{"formula": "Ba₂MgPd₄Ga₃", "sg": "P4̄m2, no. 115", "xc": "DFT (r2SCAN)", "per-atom electron population of the occupied Ga(4p) states": 2.3, "mean energy of the filled gallium 4p states measured from the Fermi level [eV]": -2.52}
{"formula": "Th₄Si₃S", "sg": "I4/mmm, no. 139", "xc": "DFT (r2SCAN)", "per-atom electron population of the occupied S(3p) states": 4.5, "mean energy of the filled sulfur 3p states measured from the Fermi level [eV]": -4.80}
{"formula": "Sr₂PtAuIn₄", "sg": "Amm2, no. 38", "xc": "DFT (r2SCAN)", "per-atom electron population of the occupied Pt(5d) states": 9.1, "mean energy of the filled platinum 5d states measured from the Fermi level [eV]": -3.19, "per-atom electron population of the occupied Au(5d) states": 9.6, "mean energy of the filled gold 5d states measured from the Fermi level [eV]": -5.07, "per-atom electron population of the occupied In(5s) states": 1.3, "mean energy of the filled indium 5s states measured from the Fermi level [eV]": -5.54}
{"formula": "Na2CdGeF8", "sg": "Cmmm", "xc": "DFT (r2SCAN)", "per-atom electron population of the occupied Cd(4d) states": 9.9, "centroid of the occupied Cd 4d PDOS (E_VBM = 0) [eV]": -5.15, "per-atom electron population of the occupied Ge(4s) states": 0.5, "centroid of the occupied Ge 4s PDOS (E_VBM = 0) [eV]": -7.52, "per-atom electron population of the occupied Ge(4p) states": 0.7, "centroid of the occupied Ge 4p PDOS (E_VBM = 0) [eV]": -4.71}